Simulation summary

We ran PET-OMAD-S (machine-learned potential) on the (100) surface plane of KCu$_3$S$_2$ in C2/m (6.6 Å film) and found that its surface energy per unit area is 0.3 J m⁻².
We ran PBEsol on the Hg$_{Cd}$ defect (site 2 of 3) in BaCd$_{11}$ in I4$_1$/amd (1 in 22) (remark: doubtful: the average over energy may be far from the value at the Fermi level itself, and can even change the other way) and found that its DOS near E$_F$ (about ±0.4 eV) is 0.263 states/eV per atom.
When Sb substituting for Mg in double perovskite Ba2MgWO6 in Fm-3m (1 in 4) is calculated with r²SCAN+rVV10 (remark: doubtful: it includes the strain energy of another functional's geometry), the energy of substitution is 7.2 eV.
When the (110) surface plane of TiMoSi$_4$ in F222 (4.1 Å film) is calculated with PBE, the work function Φ is 4.1 eV.
We ran r2SCAN on the (100) face of K₂PbPCl in Cmmm (d_slab = 9.8 Å) and found that its average nearest-neighbor distance ⟨d$_{NN}$⟩ is 2.916 angstrom, its separation of the film's two opposite outermost atomic planes is 7.213 angstrom and its minimum nearest-neighbour distance is 2.591 angstrom.
We ran LDA on the V$_{Si}^{×}$ defect in FeSi-type RuSi (32-atom cell, Ru-rich) and found that its formation energy E$_f$ is 1.8 eV.
We ran PBE on the (0001) surface plane of D019 Fe$_3$Ga (8.2 Å film) and found that its total magnetic moment per atom is 1.7 μ_B/atom.
We ran HSE06@PBE on the (11$\bar{2}$0) surface plane of CdZn$_2$Te$_3$ in P3m1 (4.5 Å film) and found that its ionization potential (IP) is 5.9 eV.
When aluminum trichloride in C2/m, no. 12 is calculated with PBE+D4, the calculated band gap is 5.0 eV.
We ran r2SCAN on the (10$\bar{1}$0) surface plane of ScCuSi in P$\bar{6}$2m (16.4 Å film) and found that its DOS near E$_F$ (about ±0.2 eV) is 0.250 states/eV per atom.
We ran rVV10 on ScSn$_2$SbTe$_5$ in P3m1 and found that its bulk modulus B$_0$ is 39 GPa.
When ordered Zr$_{0.5}$Ti$_{0.5}$Si$_2$ in Pmmn is calculated with LDA, the lattice constant a is 3.572 angstrom, the unit-cell parameter b is 3.592 angstrom, the unit-cell edge length c is 13.95 angstrom, the mass density is 4.666 g/cm3, the average nearest-neighbor distance ⟨d$_{NN}$⟩ is 2.513 angstrom and the minimum nearest-neighbour distance is 2.385 angstrom.